DFT results

According to r²SCAN-D4//ωB97X-D3(BJ), the W(OH)Cl4···H2O precursor complex on the gas-phase protolysis pathway to W(OH)2Cl3 + HCl (doublet spin state) (remark: not checked against measurements; strong spin-orbit coupling is left out) has a H(298 K) − ΣH(free reactants, 298 K) of -63.5 kJ mol⁻¹.
At the PBE0-D3(BJ)//ωB97X-D3(BJ) level, the encounter complex of AlH(CH3)2 and CH3CH(CH3)OH in the gas-phase protolysis yielding Al(CH3CH(CH3)O)(CH3)2 and H2 (singlet state) (remark: not checked against measurements) shows a H(298 K) − ΣH(free reactants, 298 K) of -87.8 kJ mol⁻¹.
According to PBE0-D3(BJ)//ωB97X-D3(BJ), the product complex for the gas-phase abstraction reaction Ga(CH3)3 + NH2 → Ga(CH2)(CH3)2 + NH3 (doublet spin state) (remark: not checked against measurements) has a H(298 K) − ΣH(free reactants, 298 K) of -97.9 kJ mol⁻¹.
At the ωB97M-V//ωB97X-D3(BJ) level, the reactant complex of the gas-phase protolysis Rh(acac)(cod) + CH3CH(CH3)OH → Rh(CH3CH(CH3)O)(cod) + Hacac (singlet; Hacac: acetylacetone (enol), acac: acetylacetonate, cod: 1,5-cyclooctadiene) (remark: not checked against measurements) shows a H(298 K) − ΣH(free reactants, 298 K) of -35.7 kJ mol⁻¹.